DFT results

Si(001)-(2×1) with SB steps having rebonded edges and H passivation away from the reaction site, reaction SiH4(g) → SiH3* + H* (dissociative adsorption) at the two atoms of the upper terrace's last dimer (bare Si and bare Si), periodic surface cell, 4.73 nm² by transition-state theory on HSE06-D3(BJ)//r²SCAN+rVV10 with a ωB97M-V cluster correction (remark: r2SCAN+rVV10 missed its lab check on barriers) => log10 of the gas-surface reaction rate in s⁻¹ per free site at a reactant gas pressure of 1 Torr and 400 °C 2.3, log10 of the gas-surface reaction rate in s⁻¹ per free site at a reactant gas pressure of 1 Torr and 600 °C 2.5, log10 of the gas-surface reaction rate in s⁻¹ per free site at a reactant gas pressure of 1 Torr and 800 °C 2.6, log10 of the gas-surface reaction rate in s⁻¹ per free site at a reactant gas pressure of 1 Torr and 1000 °C 2.7, log10 of the surface reaction rate constant in s⁻¹, starting from the adsorbed state, at 400 °C 8.6, log10 of the surface reaction rate constant in s⁻¹, starting from the adsorbed state, at 600 °C 9.1
bare Ru(0001) surface, reaction Ti(NMe2)4 → Ti(NMe2)3* + NMe2* (dissociative adsorption), periodic surface cell, 1.01 nm² by rev-vdW-DF2//r²SCAN+rVV10 (remark: not checked against measurements) => adsorption energy before reaction, E(adsorbed) − E(separated) -3.02 eV, energy change on going from the separated reactants to the product -2.42 eV, reaction energy ΔE, separated reactants → product, at the most favorable site found -3.38 eV
the aqueous cleavage of the Si-Si bond of Si(OH)F-Si on an edge of a ten-atom cage cut from silicon and capped with H, as on a (100) face (a cluster model of silicon) by F⁻, 3 further explicit waters, etchant at 1 mol/L, associative path by r²SCAN-D4/SMD//B3LYP-D4 (remark: this method missed its lab check) => ΔG(separated reactants → reactant complex) at 25 °C 8.8 kJ mol⁻¹, free energy of intermediate 1 (adduct) at 25 °C with respect to the separated reactants 3.6 kJ mol⁻¹, second-intermediate free energy referenced to the free reactants (bond broken, entering group bonded to the centre, 25 °C) 13.1 kJ mol⁻¹, G_rel of the 3rd TS (H transfer, T = 25 °C, zero at separated reactants) 7.5 kJ mol⁻¹, ΔGPC relative to isolated reactants (T = 25 °C) -89.7 kJ mol⁻¹
gaseous TeOF, name: fluorooxotellurium by r²SCAN-D4//ωB97X-D3(BJ) (remark: not checked against measurements) => vertical IP 9.47 eV, adiabatic IP 9.47 eV, electron affinity at the fixed neutral geometry 1.56 eV, vertical electron detachment energy of the anion 1.84 eV